[HSE06 hybrid DFT] Pd₄Ag₂ZnHg (space group Pmma), 2 + 2 superlattice: DOS near EF (about ±0.4 eV) = 0.207 states/eV per atom
[vdW-DF-cx] CaLaTeSe (space group P4mm), 4 + 4 superlattice: DOS near EF (about ±0.4 eV) = 0.398 states/eV per atom
[M11-L] PdAu4 (space group Immm): DOS near EF (about ±0.4 eV) = 0.260 states/eV per atom
[DFT (PBEsol)] Ti₆InSn (space group Pmm2), 1 + 1 superlattice: DOS near EF (about ±0.4 eV) = 1.110 states/eV per atom
[DFT-LDA] PdPtGe (space group P63mc): DOS near EF (about ±0.4 eV) = 0.335 states/eV per atom
[DFT (PBEsol)] Ca₂Ni₃CuSi₂ (space group P3m1): DOS near EF (about ±0.4 eV) = 0.504 states/eV per atom, Hill-averaged shear modulus GH = 44.40 GPa, polycrystalline Young's modulus (Hill) = 113.3 GPa, second-order elastic constant C11 = 215.6 GPa, second-order elastic constant C12 = 77.97 GPa, second-order elastic constant C13 = 27.39 GPa
[r2SCAN meta-GGA] MgCdScN (space group P2/c), 2 + 2 superlattice: DOS near EF (about ±0.4 eV) = 0.585 states/eV per atom
[HSE06 hybrid DFT] ordered Al₀.₅Ga₀.₅Te (space group P4/mmm), 1 + 1 superlattice: DOS near EF (about ±0.4 eV) = 0.356 states/eV per atom
[DFT (PBEsol)] TiMoCu (space group P4/nmm): DOS near EF (about ±0.4 eV) = 0.574 states/eV per atom
[DFT-LDA] AlGaSnBi2 (space group P4/nmm), 1 + 1 superlattice: DOS near EF (about ±0.4 eV) = 0.530 states/eV per atom
[revTPSS] PbSeS (space group P4/mbm), 1 + 1 superlattice: DOS near EF (about ±0.4 eV) = 0.062 states/eV per atom
[r2SCAN meta-GGA] Ca₂Rh₂SiGeN₂ (space group P2₁/m), 2 + 2 superlattice: DOS near EF (about ±0.4 eV) = 0.192 states/eV per atom
[r2SCAN meta-GGA] BaPtSnGe₂ (space group I4mm): DOS near EF (about ±0.4 eV) = 0.353 states/eV per atom
[HSE06 hybrid DFT] HfZr₂AlN (space group Cmcm): DOS near EF (about ±0.4 eV) = 0.394 states/eV per atom
[r2SCAN meta-GGA] Sc₂Ir₄SnGe (space group P4/mmm), 1 + 1 superlattice: DOS near EF (about ±0.4 eV) = 0.235 states/eV per atom
[optPBE-vdW] CePt₄ (space group I4/mmm): DOS near EF (about ±0.4 eV) = 2.027 states/eV per atom